Zr3TaC4 (space group Cmmm) by GGA-PBEsol → volume 12 Å³ per atom
ZrSnPtSe6 (space group Cm) by HSE06+D3(BJ) → theoretical smallest direct gap 1.206 eV
ZrTiFe2 (space group P4/mmm) by r²SCAN → volume 14 Å³ per atom
W4CuAl3 (space group P3m1) by EAM (force field) → elastic constant C44 20.60 GPa, Poisson's ratio (Hill average) 0.358, longitudinal speed of sound in a polycrystal 3.674 km/s, transverse speed of sound in a polycrystal 1.730 km/s, elastic Debye temperature 226.2 K
Hg2Ge2P3Sb (space group C2) by PET-OMat-S+D3(BJ) (machine-learned potential) (remark: without LO-TO splitting) → highest zone-center phonon 365 cm⁻¹
PtAgCu2 (space group P4mm) by EAM (force field) (remark: doubtful: it relaxed to a cell whose proportions differ from the given one's by over 8%; without LO-TO splitting) → highest zone-center phonon 236 cm⁻¹
NbVAu2 (space group P4/mmm) by HSE03 (remark: without LO-TO splitting) → highest zone-center phonon 194 cm⁻¹
Pt3SSe3Te2 (space group P3m1) by HSE06+D3(BJ) (remark: doubtful: it relaxed to a cell whose proportions differ from the given one's by over 8%) → density of states within about 0.2 eV of the Fermi level 0.261 states/eV per atom
SnPbSi2O8 (space group Cmmm) by GGA-PBEsol → formation energy -1.9 eV per atom
ferroelectric LiTaO3 (space group R3c), -1.6% (10-10) biaxial strain by r²SCAN (remark: without LO-TO splitting) → highest zone-center phonon 930 cm⁻¹
Ta2MoVC4 (space group Pmm2) by r²SCAN → volume 11 Å³ per atom
HfRuIrAl (space group F-43m), uniaxial [111] strain of +2%, laterally clamped by vdW-DF2 → theoretical band gap 0.0 eV
Sr2Ge3Al5 (space group P-4m2) by HISS (remark: doubtful) → density of states within about 0.2 eV of the Fermi level 0.311 states/eV per atom
ScZrRuAu (space group P4mm) by MACE-MPA-0 (machine-learned potential) → shear modulus (Hill average) 39.28 GPa, Young's modulus (Hill average) 106.2 GPa, elastic constant C11 191.7 GPa, elastic constant C12 73.66 GPa, elastic constant C13 103.5 GPa, elastic constant C33 136.8 GPa
Sc3Pd2Zn (space group P4/mmm) by r²SCAN → Drude plasma energy (mean over directions) 4.992 eV, Drude plasma energy (in the basal plane) 5.573 eV, Drude plasma energy (along c) 3.554 eV, resistivity times mean free path, ρλ (mean over directions) 10.99 10⁻¹⁶ Ω m², resistivity times mean free path, ρλ (in the basal plane) 8.973 10⁻¹⁶ Ω m², resistivity times mean free path, ρλ (along c) 19.92 10⁻¹⁶ Ω m²
Sn3SeTe2 (space group P3m1) by DFT-LDA (remark: without LO-TO splitting) → highest zone-center phonon 145 cm⁻¹
AgCuCdSnSe3S (space group P1) by HSE → electron effective mass 0.10 electron masses
Rb3SeO4F (space group P-43m) by GGA-PBEsol (remark: doubtful) → hole mass (harmonic mean over directions) 3.409 m_e
NbPtS3Se (space group Pm) by r2SCAN+D3(BJ) → lattice constant a 5.658 Å, lattice constant b 3.476 Å, lattice constant c 5.918 Å, density 6.607 g/cm³, mean distance to the nearest neighbour 2.419 Å, mean distance from Nb to its 8 nearest neighbours 2.644 Å
Zr2Cr3Ir (space group R-3m), on the lattice of Zr2V3Ir by r²SCAN (remark: without LO-TO splitting) → highest zone-center phonon 279 cm⁻¹
CaSiAs2 (space group I-42d) by MS-B86bl → volume 25 Å³ per atom
Cd3STe2 (space group Imm2), -3% biaxial strain in the (001) plane, other dimensions held by PET-OMAD-S+D3(BJ) (machine-learned potential) → lowest optical phonon at the zone centre (negative if imaginary) 14.53 cm⁻¹
LaBiO2Se (space group I4mm) by MACE-MPA-0+D3(BJ) (machine-learned potential) → formation energy -2.2 eV per atom
Co2RhAl (space group P4/mmm) by HSE (remark: without LO-TO splitting) → highest zone-center phonon 296 cm⁻¹